Calculated properties

Task: estimate the harmonic transition-state theory on r²SCAN+rVV10//rev-vdW-DF2 result for the reaction of adsorbed TaNI₄ with adsorbed H to form adsorbed TaNI₃ and HI on the N-terminated (101̄1) surface of ε-TaN (remark: the same calculation in rev-vdW-DF2 missed its lab check on barriers; only an estimate, as no saddle converged).
Answer: log10 k_fwd (s⁻¹ per site, unit coverages) at 200 °C -14.2, log10 k_fwd (s⁻¹ per site, unit coverages) at 300 °C -9.3, log10 k_fwd (s⁻¹ per site, unit coverages) at 400 °C -5.8 and base-10 logarithm of the per-site reverse rate constant in s⁻¹ at 300 °C and unit coverages 1.8

Q: What does harmonic transition-state theory on r²SCAN+rVV10//rev-vdW-DF2 give for the splitting of C₂H₅* into CH₃* and CH₂* on the NiSi₂(111) surface with silicon as the outermost layer (remark: the same calculation in rev-vdW-DF2 missed its lab check on barriers)?
A: The log₁₀ of the forward rate constant kf (s⁻¹) at 200 °C is -15.7, the log₁₀ of the forward rate constant kf (s⁻¹) at 300 °C is -10.7, the log₁₀ of the forward rate constant kf (s⁻¹) at 400 °C is -7.1 and the base-10 logarithm of the per-site reverse rate constant in s⁻¹ at 300 °C and unit coverages is -7.6.

Task: estimate the harmonic transition-state theory on RPBE//rev-vdW-DF2 result for the reaction Ru(cyclo[CCHCHCHCHCH])* → Ru* + cyclo[CCHCHCHCHCH]* on Ru/Si-terminated CsCl-type RuSi(110).
Answer: log₁₀ of the forward rate constant kf (s⁻¹) at 200 °C -2.0, log₁₀ of the forward rate constant kf (s⁻¹) at 300 °C 0.6, log₁₀ of the forward rate constant kf (s⁻¹) at 400 °C 2.4 and base-10 logarithm of the per-site reverse rate constant in s⁻¹ at 300 °C and unit coverages 7.0

Q: What does harmonic transition-state theory on optB88-vdW//rev-vdW-DF2 give for the reaction BH2Br* → BHBr* + H* on Mo(321) (remark: the same calculation in rev-vdW-DF2 missed its lab check on barriers)?
A: The log₁₀ of the forward rate constant kf (s⁻¹) at 200 °C is 7.2, the log₁₀ of the forward rate constant kf (s⁻¹) at 300 °C is 8.2, the log₁₀ of the forward rate constant kf (s⁻¹) at 400 °C is 9.0, the base-10 logarithm of the per-site reverse rate constant in s⁻¹ at 300 °C and unit coverages is 7.6 and the log10 of the probability of reaction per surface impingement from the gas at 300 °C is 0.0.